Computed values

r²SCAN+rVV10 gives a surface Si atom (bonded to 3 Si, and to O of the adsorbate; 0.3 Å below the adsorbate-free surface's top heavy atom; one of 2 alike) beside reacted acetylacetone (enol) (split into C5H7O (on Si) and OH (on Si)) on p(2×2) asymmetric-dimer reconstruction of clean Si(100) (coverage 0.85 per nm²) (remark: other products may be lower) a smallest bond length d(Si–Si) of 2.35 Å, a longest Si-Si bond distance of 2.46 Å and a r(Si_surf–O_ads) of 1.66 Å.